[DFT (r2SCAN)] Cu7Te [Fm-3m]: density of states within about 0.2 eV of the Fermi level = 0.380 states/eV per atom
[DFT (PBEsol)] YNiAl [P-62m]: density of states within about 0.2 eV of the Fermi level = 0.789 states/eV per atom
[r2SCAN+SOC] BaCuZn2 [R3m]: density of states within about 0.2 eV of the Fermi level = 0.549 states/eV per atom, mean Fermi velocity = 5.534 10⁵ m/s
[hybrid DFT (HSE06)] RuAl5 [Pmmm]: density of states within about 0.2 eV of the Fermi level = 0.306 states/eV per atom